Relaxed structures from a DFT study of Na on Zn's site at the perfect basal screw dislocation in ZnO (P63mc)

They can include metastable forms and reference structures, such as a clean host or a free molecule. Learned potentials proposed many of the starting structures, and made any amorphous part.

The defect in the dipole's cell (NaO288Zn287, net moment 1 μB), relaxed in r2SCAN:
576
Lattice="16.8602 -15.5683 1.6174 16.7856 15.5684 -1.618 0 0 12.941" pbc="T T T"
O 23.57 7.459 -0.671
Zn 10.482 8.084 -0.657
O 12.347 7.465 -0.471
Zn 21.715 8.1 -0.477
O 21.715 10.08 -0.465
Zn 12.354 10.667 -0.481
O 21.706 4.891 -0.383
Zn 12.358 5.49 -0.399
O 17.962 7.486 -0.384
Zn 16.093 8.101 -0.381
O 16.093 10.077 -0.385
Zn 17.962 10.701 -0.377
O 16.102 4.879 -0.305
Zn 17.967 5.511 -0.298
O 17.957 12.677 -0.298
Zn 16.086 13.294 -0.291
O 12.339 2.272 -0.187
Zn 21.693 2.919 -0.218
O 17.961 2.289 -0.137
Zn 16.094 2.907 -0.13
O 16.135 -0.304 0.124
O 21.693 -0.313 0.129
Zn 18.002 0.321 0.111
Zn 12.385 0.31 0.193
O 3.933 2.285 0.211
Zn 30.096 2.898 0.22
Zn 16.134 -2.277 0.292
Zn 23.544 0.337 0.25
O 12.39 -2.909 0.381
Zn 21.748 -2.278 0.369
O 10.541 -0.309 0.413
O 26.309 2.231 0.422
Zn 7.715 2.856 0.46
Zn 23.618 -4.888 0.631
O 23.596 -2.925 0.555
Zn 10.532 -2.274 0.584
O 7.715 4.835 0.586
Zn 26.363 5.474 0.633
O 10.53 -5.502 0.683
O 27.344 -5.506 0.936
Zn 24.513 8.092 0.947
Zn 6.793 -4.859 0.972
O 6.786 -2.878 1.013
Zn 27.355 -2.298 1.008
O 27.434 -0.387 1.013
O 24.527 4.836 1.036
Zn 9.549 5.466 1.003
O 9.545 7.445 0.96
O 20.767 7.488 1.139
Zn 13.29 8.081 1.149
O 13.295 10.053 1.136
O 29.222 -2.938 1.242
Zn 4.924 -2.275 1.228
Zn 24.532 2.846 1.163
O 13.3 4.871 1.218
Zn 20.773 5.513 1.237
O 15.16 7.472 1.236
Zn 18.902 8.107 1.234
O 18.901 10.083 1.239
Zn 15.154 10.698 1.234
Zn 20.772 10.698 1.154
Zn 6.782 0.345 1.293
O 9.488 2.238 1.252
O 18.905 4.888 1.317
Zn 15.166 5.498 1.314
O 15.151 12.672 1.325
Zn 18.898 13.295 1.322
O 4.938 -0.3 1.439
Zn 29.173 0.306 1.426
O 20.761 2.285 1.408
Zn 13.287 2.902 1.432
O 32.963 -0.301 1.503
Zn 1.183 0.323 1.504
O 15.153 2.284 1.487
Zn 18.903 2.915 1.48
O 18.94 -0.301 1.733
Zn 15.195 0.314 1.741
O 15.186 -13.278 1.763
Zn 18.934 -12.653 1.761
O 13.335 -0.312 1.814
Zn 20.81 0.328 1.768
O 29.142 2.269 1.834
Zn 4.879 2.912 1.831
O 18.948 -10.68 1.924
Zn 15.202 -10.067 1.932
O 15.199 -2.9 1.911
Zn 18.946 -2.272 1.907
O 24.41 -0.344 1.85
O 13.342 -10.699 2.033
Zn 20.814 -10.062 2.004
O 15.202 -8.091 2.004
Zn 18.947 -7.463 2.005
O 18.95 -5.488 1.996
Zn 15.202 -4.874 2.003
O 20.812 -2.895 1.997
Zn 13.328 -2.284 1.997
Zn 9.55 0.323 2.02
O 20.813 -8.088 2.1
Zn 13.332 -7.474 2.092
O 13.338 -5.499 2.102
Zn 20.82 -4.871 2.075
O 6.709 2.247 2.052
Zn 27.281 2.906 2.067
O 9.574 -2.896 2.204
Zn 24.546 -2.249 2.169
O 27.336 4.889 2.239
Zn 6.764 5.471 2.206
O 9.578 -8.11 2.279
Zn 24.556 -7.481 2.29
O 24.562 -5.502 2.258
Zn 9.588 -4.875 2.3
O 7.731 -5.495 2.587
Zn 26.409 -4.847 2.554
O 26.394 -2.868 2.648
Zn 7.743 -2.257 2.638
O 10.505 4.848 2.62
O 23.571 7.465 2.561
Zn 10.483 8.085 2.574
Zn 23.584 5.48 2.65
O 3.979 -2.892 2.842
O 23.55 2.263 2.817
Zn 12.358 5.49 2.837
O 12.347 7.464 2.767
Zn 21.717 8.101 2.757
O 16.094 10.077 2.85
O 21.714 10.081 2.77
Zn 12.353 10.679 2.752
Zn 30.137 -2.274 2.86
O 7.793 -0.282 2.868
Na 26.34 0.312 2.871
Zn 10.483 2.886 2.87
O 16.103 4.88 2.931
O 21.71 4.889 2.852
Zn 17.969 5.51 2.935
O 17.963 7.485 2.85
Zn 16.094 8.101 2.854
Zn 17.962 10.701 2.858
O 17.957 12.677 2.938
Zn 16.087 13.296 2.946
O 30.15 -0.302 3.044
O 12.338 2.271 3.047
Zn 21.716 2.915 3.022
O 2.127 -0.3 3.117
Zn 3.991 0.332 3.063
Zn 32.011 0.321 3.116
O 17.962 2.29 3.098
Zn 16.096 2.908 3.104
Zn 18.006 0.323 3.35
O 17.995 -13.279 3.377
Zn 16.129 -12.655 3.378
O 16.139 -0.303 3.36
O 21.732 -0.296 3.406
Zn 12.384 0.309 3.427
O 3.932 2.284 3.445
Zn 30.099 2.909 3.441
Zn 18.009 -10.057 3.54
O 18.007 -2.892 3.528
Zn 16.136 -2.276 3.527
Zn 23.597 0.34 3.479
O 16.145 -10.683 3.55
O 21.755 -10.683 3.621
Zn 12.4 -10.065 3.648
O 18.009 -8.083 3.623
Zn 16.139 -7.466 3.62
O 16.145 -5.491 3.621
Zn 18.012 -4.867 3.612
O 12.389 -2.913 3.616
Zn 21.757 -2.266 3.61
O 10.54 -0.31 3.648
O 12.395 -8.088 3.711
Zn 21.76 -7.471 3.714
O 21.762 -5.493 3.694
Zn 12.389 -4.888 3.718
O 26.339 2.46 3.727
Zn 7.714 2.858 3.695
O 23.616 -2.883 3.82
Zn 10.531 -2.276 3.818
O 7.714 4.837 3.82
O 23.615 -8.117 3.906
Zn 10.52 -7.495 3.905
O 10.529 -5.51 3.918
Zn 23.623 -4.857 3.874
Zn 26.373 5.443 3.877
O 27.348 -5.506 4.164
Zn 6.794 -4.864 4.208
O 6.786 -2.882 4.248
Zn 9.549 5.469 4.237
O 9.545 7.448 4.193
Zn 24.519 8.079 4.183
Zn 27.363 -2.243 4.288
O 24.514 4.889 4.285
Zn 24.554 2.893 4.414
O 20.768 7.489 4.373
Zn 13.288 8.089 4.384
O 13.292 10.062 4.372
Zn 20.772 10.699 4.388
O 29.222 -2.925 4.475
Zn 4.924 -2.277 4.463
Zn 6.782 0.345 4.527
O 9.487 2.238 4.486
O 13.301 4.87 4.453
Zn 15.165 5.501 4.547
Zn 20.777 5.513 4.469
O 15.158 7.476 4.47
Zn 18.902 8.106 4.468
O 18.901 10.083 4.474
Zn 15.154 10.696 4.469
O 20.759 2.297 4.644
O 18.907 4.894 4.553
O 15.154 12.669 4.562
Zn 18.898 13.296 4.557
O 27.487 -0.357 4.664
O 4.937 -0.301 4.673
O 32.962 -0.298 4.731
Zn 1.184 0.324 4.735
Zn 29.257 0.33 4.712
O 15.153 2.284 4.721
Zn 13.287 2.902 4.666
Zn 18.901 2.921 4.714
O 15.187 -13.279 4.994
Zn 18.935 -12.651 4.994
O 13.334 -0.313 5.048
O 18.947 -0.297 4.972
Zn 15.194 0.314 4.974
Zn 20.81 0.345 5.015
O 15.199 -2.898 5.145
Zn 18.947 -2.269 5.143
O 29.201 2.293 5.088
Zn 4.878 2.913 5.065
O 18.949 -10.678 5.157
Zn 15.205 -10.063 5.167
Zn 20.815 -10.057 5.237
O 15.204 -8.087 5.239
Zn 18.948 -7.462 5.24
O 18.953 -5.486 5.23
Zn 15.203 -4.873 5.237
O 20.814 -2.891 5.231
Zn 13.327 -2.285 5.231
O 24.637 -0.256 5.159
O 13.343 -10.689 5.268
O 20.815 -8.083 5.333
Zn 13.334 -7.469 5.327
O 13.339 -5.494 5.338
Zn 20.822 -4.868 5.31
Zn 9.55 0.323 5.254
O 6.709 2.247 5.285
Zn 27.349 2.941 5.304
O 9.573 -2.899 5.439
Zn 24.58 -2.225 5.42
Zn 6.763 5.471 5.441
O 9.584 -8.123 5.52
Zn 24.553 -7.484 5.523
O 24.556 -5.506 5.492
Zn 9.587 -4.878 5.532
O 27.346 4.91 5.52
O 7.732 -5.502 5.823
Zn 26.409 -4.875 5.786
O 23.57 7.477 5.807
Zn 10.484 8.081 5.811
O 26.388 -2.91 5.885
Zn 7.743 -2.257 5.872
O 10.505 4.849 5.854
Zn 23.579 5.496 5.899
O 23.539 2.272 6.048
O 12.348 7.464 6.001
Zn 21.712 8.105 5.993
O 21.714 10.085 6.006
Zn 12.349 10.691 5.986
O 3.979 -2.891 6.077
Zn 30.143 -2.268 6.094
O 7.792 -0.282 6.102
Zn 26.407 0.368 6.09
Zn 10.483 2.887 6.104
O 21.709 4.899 6.094
Zn 12.359 5.49 6.07
O 17.962 7.487 6.086
Zn 16.093 8.102 6.088
O 16.094 10.078 6.086
Zn 17.963 10.701 6.092
O 16.102 4.883 6.166
Zn 17.968 5.512 6.169
O 17.959 12.676 6.174
Zn 16.088 13.294 6.182
O 30.207 -0.307 6.33
Zn 3.991 0.332 6.297
O 12.338 2.271 6.281
O 17.959 2.292 6.33
Zn 16.093 2.911 6.338
Zn 21.708 2.927 6.257
O 2.125 -0.298 6.352
Zn 32.052 0.326 6.368
O 17.998 -13.278 6.61
Zn 16.131 -12.653 6.608
O 16.138 -0.303 6.594
O 21.771 -0.293 6.631
Zn 18.002 0.326 6.583
Zn 12.382 0.309 6.66
Zn 23.621 0.361 6.736
O 3.933 2.284 6.68
Zn 30.136 2.917 6.7
O 16.146 -10.682 6.784
Zn 18.011 -10.057 6.774
Zn 18.012 -4.867 6.846
O 18.007 -2.892 6.761
Zn 16.135 -2.276 6.761
Zn 21.758 -2.266 6.844
O 21.754 -10.683 6.854
Zn 12.414 -10.057 6.89
O 12.399 -8.082 6.949
O 18.01 -8.082 6.857
Zn 16.14 -7.465 6.856
Zn 21.761 -7.468 6.949
O 16.145 -5.489 6.856
O 21.765 -5.489 6.929
O 12.389 -2.912 6.851
O 10.539 -0.311 6.882
O 26.324 2.249 6.903
Zn 7.714 2.856 6.928
Zn 12.391 -4.887 6.954
O 23.62 -2.87 7.046
O 23.615 -8.117 7.142
Zn 10.523 -7.49 7.134
Zn 23.626 -4.849 7.104
Zn 10.531 -2.277 7.052
O 7.714 4.834 7.054
Zn 26.369 5.497 7.122
O 10.53 -5.505 7.154
O 27.351 -5.511 7.402
Zn 6.794 -4.863 7.439
O 9.543 7.446 7.428
Zn 24.512 8.102 7.424
O 6.787 -2.88 7.483
Zn 27.347 -2.252 7.491
O 24.534 4.857 7.518
Zn 9.548 5.467 7.472
Zn 24.543 2.878 7.64
O 20.766 7.494 7.61
Zn 13.287 8.094 7.617
O 13.289 10.069 7.603
Zn 20.773 10.7 7.625
O 29.204 -2.906 7.708
Zn 4.925 -2.277 7.698
O 27.372 -0.3 7.727
O 9.487 2.238 7.721
O 13.3 4.869 7.687
Zn 20.769 5.52 7.708
O 15.156 7.478 7.706
Zn 18.899 8.109 7.705
O 18.902 10.085 7.71
Zn 15.154 10.696 7.704
Zn 6.783 0.344 7.762
O 18.903 4.894 7.789
Zn 15.163 5.503 7.782
O 15.148 12.67 7.797
Zn 18.899 13.294 7.793
O 4.938 -0.3 7.907
Zn 29.212 0.317 7.922
O 20.754 2.292 7.873
Zn 13.285 2.901 7.9
Zn 18.896 2.921 7.947
O 32.978 -0.303 7.987
Zn 1.194 0.324 7.978
O 15.151 2.284 7.954
O 15.215 -13.275 8.239
Zn 18.934 -12.652 8.229
O 18.95 -0.298 8.199
Zn 15.189 0.315 8.207
Zn 20.815 0.34 8.234
O 13.331 -0.312 8.282
O 29.172 2.279 8.307
Zn 4.878 2.911 8.3
O 18.948 -10.679 8.392
Zn 15.216 -10.06 8.406
O 15.198 -2.9 8.379
Zn 18.945 -2.271 8.377
O 24.612 -0.268 8.415
O 13.354 -10.683 8.512
Zn 20.815 -10.058 8.471
O 15.206 -8.085 8.476
Zn 18.948 -7.463 8.474
O 18.952 -5.487 8.464
Zn 15.202 -4.874 8.473
Zn 20.821 -4.869 8.545
O 20.812 -2.892 8.461
Zn 13.327 -2.284 8.465
Zn 9.55 0.323 8.49
O 6.709 2.247 8.521
Zn 27.318 2.902 8.51
O 20.814 -8.084 8.565
Zn 13.335 -7.471 8.57
O 13.338 -5.496 8.576
O 24.557 -5.501 8.723
O 9.574 -2.894 8.675
Zn 24.569 -2.24 8.663
O 27.332 4.863 8.732
Zn 6.763 5.466 8.674
O 9.58 -8.093 8.761
Zn 24.552 -7.48 8.757
Zn 9.589 -4.873 8.767
Zn 26.41 -4.869 9.017
O 23.571 7.467 9.038
Zn 10.484 8.078 9.043
O 7.731 -5.487 9.061
O 26.393 -2.896 9.103
Zn 7.743 -2.257 9.107
O 10.504 4.848 9.09
Zn 23.579 5.486 9.128
O 12.349 7.463 9.233
Zn 21.714 8.104 9.229
O 21.715 10.083 9.242
Zn 12.348 10.687 9.223
O 3.981 -2.891 9.314
Zn 30.138 -2.275 9.332
O 7.792 -0.281 9.338
Zn 26.355 0.347 9.306
O 23.529 2.263 9.274
Zn 10.483 2.886 9.34
O 21.709 4.897 9.325
Zn 12.359 5.489 9.305
O 17.961 7.487 9.321
Zn 16.092 8.102 9.324
O 16.093 10.077 9.32
Zn 17.962 10.701 9.328
O 16.099 4.883 9.4
Zn 17.964 5.513 9.405
O 17.957 12.677 9.408
Zn 16.087 13.294 9.416
O 30.161 -0.307 9.539
Zn 3.996 0.332 9.535
O 12.339 2.272 9.518
Zn 21.697 2.925 9.488
O 2.134 -0.301 9.592
Zn 32.018 0.318 9.598
O 17.955 2.291 9.563
Zn 16.089 2.911 9.572
O 16.131 -0.305 9.825
Zn 17.994 0.324 9.806
O 18.007 -13.278 9.851
Zn 16.143 -12.653 9.86
O 21.751 -0.299 9.86
Zn 12.384 0.31 9.897
O 3.936 2.284 9.918
Zn 30.11 2.903 9.93
O 16.149 -10.682 10.026
Zn 18.014 -10.057 10.012
O 18.003 -2.895 9.992
Zn 16.133 -2.277 9.996
Zn 23.593 0.358 9.986
O 21.753 -10.685 10.088
Zn 12.4 -10.07 10.125
O 18.011 -8.083 10.093
Zn 16.14 -7.466 10.095
O 16.143 -5.491 10.092
Zn 18.011 -4.87 10.081
O 12.39 -2.908 10.087
Zn 21.748 -2.272 10.081
O 10.54 -0.308 10.118
O 26.307 2.247 10.114
O 12.392 -8.094 10.185
Zn 21.759 -7.474 10.183
O 21.76 -5.496 10.162
Zn 12.394 -4.882 10.191
Zn 7.714 2.858 10.164
Zn 23.621 -4.859 10.341
O 23.61 -2.882 10.279
Zn 10.532 -2.274 10.288
O 7.714 4.837 10.29
Zn 26.369 5.476 10.346
O 23.613 -8.123 10.372
Zn 10.526 -7.475 10.378
O 10.531 -5.497 10.392
O 27.35 -5.513 10.631
Zn 6.793 -4.857 10.679
O 6.787 -2.877 10.72
Zn 27.343 -2.269 10.732
O 24.53 4.849 10.747
Zn 9.55 5.466 10.708
O 9.547 7.446 10.665
Zn 24.514 8.092 10.657
O 20.766 7.491 10.845
O 13.291 10.058 10.835
O 29.203 -2.91 10.948
Zn 4.924 -2.275 10.935
O 27.356 -0.311 10.879
Zn 24.53 2.871 10.87
O 13.3 4.871 10.924
Zn 20.769 5.517 10.942
O 15.158 7.475 10.942
Zn 13.288 8.085 10.851
Zn 18.9 8.107 10.94
O 18.901 10.084 10.945
Zn 15.153 10.694 10.939
Zn 20.771 10.699 10.861
Zn 6.784 0.345 10.998
O 9.488 2.239 10.957
O 18.901 4.894 11.022
Zn 15.165 5.5 11.02
O 15.151 12.667 11.03
Zn 18.898 13.295 11.028
O 4.94 -0.3 11.146
O 20.746 2.293 11.104
Zn 13.287 2.902 11.137
O 32.97 -0.302 11.208
Zn 1.188 0.323 11.209
Zn 29.188 0.303 11.161
O 15.153 2.284 11.192
Zn 18.888 2.922 11.182
O 18.923 -0.304 11.427
Zn 15.194 0.315 11.444
O 15.194 -13.282 11.471
Zn 18.939 -12.652 11.47
O 13.334 -0.311 11.519
Zn 20.781 0.34 11.454
O 29.154 2.268 11.539
Zn 4.88 2.912 11.538
O 18.95 -10.679 11.63
Zn 15.203 -10.065 11.641
O 15.198 -2.901 11.617
Zn 18.94 -2.275 11.611
O 24.604 -0.28 11.63
O 13.342 -10.695 11.744
Zn 20.816 -10.062 11.707
O 15.202 -8.09 11.711
Zn 18.947 -7.466 11.711
O 18.947 -5.491 11.7
Zn 15.202 -4.875 11.709
O 20.802 -2.904 11.693
Zn 13.328 -2.281 11.702
Zn 9.552 0.325 11.726
O 20.814 -8.088 11.801
Zn 13.332 -7.476 11.804
O 13.338 -5.501 11.81
Zn 20.818 -4.878 11.78
O 6.71 2.248 11.757
Zn 27.295 2.882 11.751
O 9.573 -2.892 11.911
Zn 24.558 -2.252 11.901
Zn 6.764 5.468 11.914
O 9.582 -8.111 11.991
Zn 24.552 -7.499 11.99
O 24.552 -5.523 11.953
Zn 9.586 -4.87 12.005
O 27.324 4.85 11.958
O 7.732 -5.495 12.295
Zn 26.402 -4.891 12.25
O 26.378 -2.924 12.324
Zn 7.743 -2.253 12.344
O 10.505 4.848 12.326
Zn 23.579 5.478 12.363
O 3.979 -2.891 12.549
Zn 26.343 0.311 12.527
O 23.521 2.254 12.499
Zn 30.139 -2.274 12.573
O 7.794 -0.279 12.575
Zn 10.484 2.886 12.576
O 2.127 -0.299 12.825
O 30.181 -0.308 12.75
Zn 3.991 0.333 12.77
Zn 32.027 0.323 12.826
O 17.997 -13.279 13.084
Zn 16.131 -12.655 13.089
Zn 18.01 -10.059 13.247
O 18.005 -2.895 13.233
O 16.145 -10.684 13.257
O 21.754 -10.683 13.326
O 18.01 -8.084 13.33
Zn 16.139 -7.468 13.328
O 16.143 -5.492 13.328
Zn 18.011 -4.87 13.318
Zn 12.392 -10.079 13.36
O 12.389 -8.101 13.419
Zn 21.757 -7.482 13.421
O 21.751 -5.507 13.4
Zn 12.392 -4.883 13.424
O 23.616 -8.119 13.615
Zn 10.524 -7.481 13.609
